Simulation summary

## one F atom replacing one O atom in a-InGaZnO4 cooled at a rate of 270 K ps⁻¹, at an O site originally bonded to Ga at 1.80 Å, In at 2.16 Å, In at 2.17 Å
DD-PBE0 results
remark: a learned potential made the glass; not checked against measurements; one site in one model
transition level below conduction band (+1/-1): 0.14 eV

## the reaction CH3NCCH2* → CH3NC* + CH2* on Si-terminated MnP-type RhSi(011) (axes b < a < c)
optB88-vdW//rev-vdW-DF2 results
remark: the same calculation in rev-vdW-DF2 missed its lab check
activation barrier from the adsorbed reactant: 1.27 eV
energy of the transition state relative to the gas-phase reactant: -0.91 eV

## electron-induced dipolar dissociation of gaseous TaCl(NH2) into Cl⁻ and Ta(NH2)⁺
PBE0-D3(BJ)//ωB97X-D3(BJ) results
remark: not checked against measurements; a ground state's spin is unsure
thermochemical threshold energy at 0 K: 8.24 eV

## HfCl4···Si(OH)2(OSiH3)2 reactant complex leading to Hf(OSi(OH)(OSiH3)2)Cl3 and HCl in the gas phase, singlet; second reactant: a molecular model of a geminal silanol; surface modeled: silica
PW6B95-D3(BJ)//ωB97X-D3(BJ) results
remark: not checked against measurements
enthalpy at 298 K relative to the separated reactants: -89.4 kJ/mol

## rutile-type TiO2 with 1 Sr on the Ti sublattice and 2 F on the O sublattice per 16-formula-unit cell, lowest arrangement found, stress-free, space group P1, the ideal rutile cell's axes a ≤ b, single domain at 0 K and fixed strain
r2SCAN+rVV10 with PBEsol's Born charges and ε∞ results
remark: this method missed its lab check; the rutile cell can't hold a distortion that may lower it; undoped rutile TiO2 comes out much too soft
mean static permittivity: 342
static permittivity along a: 388
static permittivity along b: 408
static permittivity along c: 230

## anatase TiO2 with 2 Al for Ti and 1 O vacancy in 8 formula units, lowest arrangement found, (001) film at -2% biaxial strain, space group P-1
GGA-PBEsol results
remark: not checked against measurements; the anatase cell is partly reconstructed; functionals give different forms of the anatase cell; its symmetry isn't settled
strain energy relative to the stress-free cell: 13.5 meV per formula unit
mean in-plane stress (positive if tensile): -3.9 GPa

## Si(SiH3)3-Br + H2O (aqueous Si-Br cleavage assisted by HF, cluster model of halogen-etched Si), 3 further explicit waters, etchant at 1 mol/L, associative path
LC-ωPBE-D3(BJ)/SMD//B3LYP-D4 results
remark: this method missed its lab check; no saddle was found, so a constrained structure stands in for it
Gibbs energy of the first transition state relative to the separated reactants (Si-O forms, 25 °C): 39.8 kJ/mol

## bare Cu(100) following iodine adsorption, 7.9 × 10¹⁴ cm⁻² I added, removal of one surface atom as CuI2(g), 1.01 nm² cell
r2SCAN+rVV10 results
remark: not checked against measurements; a rebuilt layer, which a real surface needn't reach; an upper bound
removal energy (at the easiest site found, with any ligands taken from the surface): 2.91 eV

## α-cristobalite SiO2(101) slab terminated by 2.4 Me3SiO and 2.4 OH groups per nm² of surface, F atom (in F3Si; bonded to Si; one of 3 alike) of reacted SiF4 (split into CH3F3Si (with CH3 from the slab, with no bond to the surface) and F (on Si)), coverage 0.61 per nm²
r2SCAN ΔSCF on r2SCAN+rVV10 geometries results
remark: not checked against measurements; one of several forms of this termination; other products may be lower
core-level F 1s binding-energy shift (relative to F bonded to Si in gaseous SiF4): -2.29 eV
initial-state part of the F 1s shift (relative to F bonded to Si in gaseous SiF4): -1.19 eV
final-state (screening) part of the F 1s shift (relative to F bonded to Si in gaseous SiF4): -1.10 eV

## Si [Fd-3m], B on Si's site at the intrinsic stacking fault on (111), charge 0, with its carrier, as in a heavily doped crystal, relative to its site in the bulk
PBEsol on rescaled r2SCAN geometries (VASP) results
remark: not checked against measurements; may be wrong, to judge by measurements
site energy (0.4 Å from the fault's middle, in hexagonal stacking): -0.007 eV
site energy (2.8 Å from the fault's middle, in hexagonal stacking): -0.004 eV
site energy (3.6 Å from the fault's middle, in cubic stacking): -0.033 eV

## clean Mo(110), ordered monolayer of the sulfonic acid C8H18O3S (R-SO3H → RSO3* + ½ H2, R = octyl), 4.09 molecules per nm², 2 per cell
optB88-vdW on rev-vdW-DF2 geometries results
remark: this kind of calculation missed its lab check; such changes were mostly too negative; noisy by about 0.05 eV
change in work function on coating: -2.91 eV

## perovskite-type CaTiO3 in which lanthanum replaces 2 of the calcium atoms and scandium replaces 2 of the titanium atoms in 8 formula units, one quasi-random cell, stress-free
GGA-PBEsol results
remark: not checked against measurements; the perovskite cell's tilts and polarity may come from its cation order
energy relative to 0.75 perovskite CaTiO3 + 0.25 perovskite LaScO3: 57.5 meV per formula unit

## Ta [Im-3m], free-standing 0.75 nm diameter [111] nanowire, 7 atoms per repeat, 300 K, current along the wire
PBEsol + non-self-consistent spin-orbit coupling on rescaled r2SCAN geometries results
remark: not checked against measurements; functionals differ widely on its moments
ballistic conductance (Fermi level shifted by -0.2 eV): 4.12 G₀
ballistic conductance (Fermi level shifted by -0.1 eV): 6.35 G₀
ballistic conductance (Fermi level shifted by +0.1 eV): 7.67 G₀
ballistic conductance (Fermi level shifted by +0.2 eV): 9.38 G₀

## β-ZrF4 (100) facet, reaction Zr* + 4 F* + PMe3(g) → Zr vacancy + ZrF4(PMe3)(g) at a top Zr atom (originally bonded to 6 F), 1.54 nm² cell
r2SCAN+rVV10 results
remark: not checked against measurements
overall reaction energy per atom removed: 2.53 eV

## wurtzite GaN [P63mc], interstitial N, net spin 1 μB at charge 0 and 0 μB at charge -1
HSE06 + one-dimensional multiphonon theory results
remark: other routes probably dominate; such values missed their lab check badly, and real capture can be far faster
direct multiphonon capture cross-section at 300 K (electron capture at charge 0): 1.6e-19 cm²
direct multiphonon capture cross-section at 150 K (electron capture at charge 0): 2.4e-19 cm²
direct multiphonon capture cross-section at 450 K (electron capture at charge 0): 1.1e-19 cm²
direct multiphonon capture coefficient at 300 K (electron capture at charge 0): 4.1e-12 cm³/s
activation energy of the capture cross-section near 300 K (electron capture at charge 0): -0.02 eV
direct multiphonon capture cross-section at 300 K (hole capture at charge -1): 2.4e-24 cm²

## Ir(EtCp)(cod) adsorbed on Ir(111) precovered with 0.6 (EtCp) per nm², 1.61 nm² cell, cod: 1,5-cyclooctadiene
rev-vdW-DF2 results
remark: this method missed its lab check on clean surfaces
adsorption energy (negative if bound): -1.25 eV

## annealed hcp Ru(10-10) surface with 7.6 randomly deposited N atoms per nm², mean of 2 samples, cut with its top layer 0.78 Å above the next, 92 Å² surface cell
r2SCAN + Boltzmann transport results
remark: this method missed its lab check
diffuseness 1 - p of electron scattering (share of drift momentum lost, 0 if specular): 0.741
added resistivity times thickness per surface of a thick film (averaged over current directions): 5.01 μΩ cm nm
added resistivity times thickness per surface of a thick film (current along [1-210]): 6.59 μΩ cm nm
added resistivity times thickness per surface of a thick film (current along [0001]): 3.44 μΩ cm nm

## ferroelectric o-phase (Pca21) Hf0.5Zr0.5O2 (001) layer between two grounded W (110) contacts, 8 cation planes thick, ordered alloy, bcc W strained to fit the film, abrupt single-domain model, polarization counted from cubic fluorite, with 1/2 O removed and 1/2 F added for each outermost cation at its top interface, at the bottom electrode
PBEsol with a finer k-mesh on r2SCAN+rVV10 geometries results
remark: the same calculation in r2SCAN+rVV10 missed its lab check; includes any change in the interface's bonding
change in the electron barrier on polarization switching (pointing away from the electrode minus toward it): -0.22 eV

## SiH(GeH3)2-H + HF2⁻ (aqueous Si-H cleavage, SiGe cluster model), 3 further explicit waters, etchant at 1 mol/L, associative path
LC-ωPBE-D3(BJ)/SMD//B3LYP-D4 results
remark: this method missed its lab check
Gibbs energy of the reactant complex relative to the separated reactants (25 °C): 30.1 kJ/mol
Gibbs energy of the first transition state relative to the separated reactants (Si-F forms, 25 °C): 68.5 kJ/mol
Gibbs energy of the intermediate relative to the separated reactants (adduct, 25 °C): 66.6 kJ/mol
Gibbs energy of the second transition state relative to the separated reactants (Si-H breaks and H transfer, 25 °C): 85.7 kJ/mol
Gibbs energy of the product complex relative to the separated reactants (25 °C): -33.8 kJ/mol

## the gas-phase reaction Ta(NtBu)H3 → Ta(NtBu)H2 + H
a collision-limit estimate on ωB97M-V//PBE0-D3(BJ) results
remark: not checked against measurements
log10 of an upper bound on the high-pressure rate constant in s⁻¹ (200 °C): -19.9
log10 of an upper bound on the high-pressure rate constant in s⁻¹ (300 °C): -13.4
log10 of an upper bound on the high-pressure rate constant in s⁻¹ (400 °C): -8.8

## the gas-phase dissociation Ta(CF3)Cl4 → TaCl4 + CF3
PBE0-D3(BJ)//ωB97X-D3(BJ) results
remark: not checked against measurements
bond dissociation energy at 0 K: 2.00 eV

## reaction IrCp(CO)2* → Ir(CO)2* + (Cp)* on Si-terminated IrSi(011) (axes b < a < c)
RPBE//rev-vdW-DF2 results
activation barrier from the adsorbed reactant: 0.09 eV
energy of the transition state relative to the gas-phase reactant: -0.25 eV

## hexagonal ReB2 [P63/mmc]
PBEsol + Boltzmann transport results
remark: the same calculation in r2SCAN missed its lab check
electron mean free path at 295 K, as ρλ over the phonon-limited resistivity (along a): 14.6 nm
electron mean free path at 295 K, as ρλ over the phonon-limited resistivity (along c): 22.6 nm
current-weighted electron mean free path at 295 K (along a): 15.6 nm
current-weighted electron mean free path at 295 K (along c): 25.2 nm

## amorphous oxide with a metal composition of In:Ga:Zn = 3:1:2, O atom (neighbours Ga at 1.85 Å (which has 4 O), In at 2.11 Å (5 O), In at 2.13 Å (6 O)), defect-free, quenched sample 4, 1 eV broadening, energy scale calibrated to ZnO's measured peak
r2SCAN with a full core hole results
remark: such values missed their lab check; a learned potential made the glass
onset of the O K-edge absorption (where the cross-section reaches 0.25 Mb): 531.83 eV
centroid of the O K-edge absorption (over 528 to 548 eV): 538.38 eV
peak energy of the O K-edge absorption (1st of 2 peaks): 534.3 eV
peak energy of the O K-edge absorption (2nd of 2 peaks): 537.3 eV